Computed values

RhCoZnAl (space group F-43m) by r2SCAN -> density of states within about 0.2 eV of the Fermi energy 0.363 states/eV per atom, average Fermi velocity 5.984 10⁵ m/s
ordered Ti0.8Zr0.2Fe (space group P4/mmm) by MS-PBEl -> density of states within about 0.2 eV of the Fermi energy 0.218 states/eV per atom